Within GGA-PBEsol, tetragonal AgCuMn2As2 (space group No. 115) is found to have a net magnetic moment of 1.08 μB/atom.
rhombohedral Li4NCl (space group No. 166) (-2% (0001) biaxial strain) was studied in GGA-PBE, where its energy relative to the unstrained cell equals 3.682 meV/atom and its mean in-plane stress, positive in tension equals -2.398 GPa.
trigonal ordered Mg0.5Cd0.5Te (space group No. 156) (at 4 GPa) was studied in SevenNet-l3i5 (machine-learned potential), where its volume equals 32.3 Å³/atom.
tetragonal ordered MgS0.5Se0.5 (space group No. 115) was studied in SevenNet-0 (machine-learned potential), where its elastic constant C44 equals 26.14 GPa, its Poisson's ratio (Hill average) equals 0.333, its longitudinal speed of sound in a polycrystal equals 5.289 km/s, its transverse speed of sound in a polycrystal equals 2.648 km/s and its elastic Debye temperature equals 302.3 K.